First-principles data

Y₂SiSe (R3̄m, rhombohedral) / mBEEF (remark: doubtful: it includes the strain energy of another functional's geometry) / formation energy: -1.45 eV per atom
Sr2TeH2 (I4/mmm), (100) surface, 8.2 Å film / r²SCAN / surface energy: 0.84 J/m²
ordered Hf₀.₂₅Zr₀.₇₅P (P3m1, trigonal), v_{P}⁰ (site 4 of 4), 32-atom host supercell / r2SCAN+D3(BJ) / density of states within about 0.4 eV of the Fermi level: 0.383 states/eV per atom
3R-AgInO₂, Zr_{Ag}, sublattice concentration 1/16 / PBEsol / substitution energy: -2.19 eV